First-principles data

Al2SnTe (I-42d) by GW (G0W0@r2SCAN) → calculated bandgap 1.82 eV
Ho2O2Te (I4/mmm) by r2SCAN (remark: 4f levels left out) → calculated bandgap 1.34 eV
RbCaPS4 (P2_1/m) by r2SCAN → calculated bandgap 3.10 eV
SmNiO3 (Pnma) by r2SCAN (remark: 4f levels left out) → calculated bandgap 0.00 eV
GdAgTe2 (P-42_1m) by HSE06 → calculated bandgap 1.55 eV
PN5S3F2 (R3m) by HSE06 → calculated bandgap 3.63 eV
BaB4S7 (Pmn2_1) by HSE06 → calculated bandgap 3.77 eV
Mn3Nb6O11 (P-3m1) by HSE06 → calculated bandgap 1.30 eV
Ca2LaTaO6 (P2_1) by HSE06 → calculated bandgap 5.93 eV
Rb2CeO3 (C2/m) by HSE06 → calculated bandgap 4.15 eV
Nb21S8 (I4/m) by r2SCAN → calculated bandgap 0.00 eV; vs expt.: band gap 0 eV (a metal, no gap)
ScAl3N4 (Amm2) by HSE06 → calculated bandgap 4.12 eV
Sr2GdMoO6 (P2_1/c) by HSE06 → calculated bandgap 1.10 eV
CsNa2F3 (Immm) by r2SCAN → calculated bandgap 6.54 eV
LaScGe2O7 (C2) by HSE06 → calculated bandgap 5.84 eV
Ag3PTe4 (Pmn2_1) by HSE06 → calculated bandgap 0.64 eV
pyrite-type ZnSe2 (Pa-3) by GW (G0W0@HSE06) → calculated bandgap 1.93 eV
Mg4In2Ga5 (P2/m) by r2SCAN → calculated bandgap 0.00 eV
CaMgSn2O6 (P4/mmm) by HSE06 → calculated bandgap 3.20 eV
Zr2MnFe3 (R-3m) by r2SCAN → calculated bandgap 0.00 eV
Cu2ZnSiSeS3 (Cm) by HSE06 → calculated bandgap 2.28 eV
cubic perovskite RbCaF3 by HSE06 → calculated bandgap 8.77 eV; vs expt.: band gap 10.8 eV (perovskite, impurity luminescence excitation spectrum)
Zn2As2O7 (Fd-3m) by HSE06 → calculated bandgap 2.67 eV
NaCaVO4 (Cmcm) by HSE06 → calculated bandgap 5.32 eV